DFT results

We ran optB88-vdW//rev-vdW-DF2 on the reaction SiN(CH3)2* → N(CH3)2* + Si* on Mo(111) (remark: the same calculation in rev-vdW-DF2 missed its lab check) and found that its forward barrier Ea,fwd, referenced to the adsorbed reactant is 0.35 eV. We ran RPBE//rev-vdW-DF2 on the reaction Al(C2H5)F2* → AlF2* + C2H5* on Al-terminated Al3Ta(110) and found that its forward barrier Ea,fwd, referenced to the adsorbed reactant is 0.91 eV and its energy of the activated complex relative to the reactant in the gas phase is -0.45 eV. We ran r2SCAN+rVV10//rev-vdW-DF2 on the dissociation step *CH3C(CH3)N → *CH3CN + *CH3 on the (100) facet of TiN terminated by both N and Ti (remark: the same calculation in rev-vdW-DF2 missed its lab check) and found that its forward barrier Ea,fwd, referenced to the adsorbed reactant is 1.44 eV. When the reaction SiOC(CH3)(CHC(CH3)(O))* → acac* + Si* on Ru/Si-terminated CsCl-type RuSi(110) (acac: acetylacetonate) is calculated with RPBE//rev-vdW-DF2, the forward barrier Ea,fwd, referenced to the adsorbed reactant is 1.38 eV. We ran RPBE//rev-vdW-DF2 on the dissociation of adsorbed CH2C(CH2)O into adsorbed CH2C(CH)O and H on Cu(111) and found that its forward barrier Ea,fwd, referenced to the adsorbed reactant is 1.80 eV. We ran r2SCAN+rVV10//rev-vdW-DF2 on the formation of Ru(Me-amd)* and O* from RuO(Me-amd)* on the (0001) surface of ruthenium (Me-amd: N,N'-dimethylacetamidinate) (remark: the same calculation in rev-vdW-DF2 missed its lab check) and found that its forward barrier Ea,fwd, referenced to the adsorbed reactant is 0.54 eV. We ran optB88-vdW//rev-vdW-DF2 on dissociation of adsorbed Al(CH3)I into adsorbed Al(CH3) and an adsorbed I atom on Al-terminated γ-TiAl(110) (remark: the same calculation in rev-vdW-DF2 missed its lab check) and found that its forward barrier Ea,fwd, referenced to the adsorbed reactant is 0.01 eV. We ran optB88-vdW//rev-vdW-DF2 on the reaction Ir(EtCp)(cod)* → Ir(EtCp)* + cod* on Ir(111) precovered with 7.4 O per nm² (1.61 nm² cell, cod: 1,5-cyclooctadiene) (remark: the same calculation in rev-vdW-DF2 missed its lab check on clean surfaces' barriers; includes a transfer of charge that depends on the cell, and is probably overstated; DFT didn't follow the whole path) and found that its forward barrier Ea,fwd, referenced to the adsorbed reactant is 1.79 eV.